Computed values

NaIn2TiCl6 (R-3); PET-OMat-S (machine-learned potential); E_form -1.50 eV per atom
C12H4N2Se2 (P-1); r²SCAN+D3(BJ); E_form 0.27 eV per atom
RuCu8 (I4/mmm); MACE-MPA-0 (machine-learned potential); E_form 0.12 eV per atom
Rh5Mn (P-3m1); DFT-r2SCAN (remark: doubtful: it includes the strain energy of another functional's geometry); E_form 0.00 eV per atom
Cs4KCuO2Te (P4/mmm); DFT-r2SCAN; E_form -1.19 eV per atom
AlGaN2 (R-3m); SevenNet-0 (machine-learned potential); E_form -0.69 eV per atom
Ta3SnSi (Cmmm); DFT-PBEsol; E_form -0.20 eV per atom
MnFeCo2Ni4 (Pmm2); optPBE-vdW (remark: doubtful: it includes the strain energy of another functional's geometry); E_form -0.05 eV per atom
SnGeSSe3 (P21/m); MACE-MPA-0+D3(BJ) (machine-learned potential); E_form -0.34 eV per atom
TaZr4W5 (P4/mmm); PET-MAD-S 1.6 (machine-learned potential); E_form 0.22 eV per atom
CoCuBi3 (P63mc); MACE-MPA-0 (machine-learned potential); E_form 0.16 eV per atom
Ti5Ni2Si2Ge2 (P3m1); PET-OMat-S (machine-learned potential); E_form -0.35 eV per atom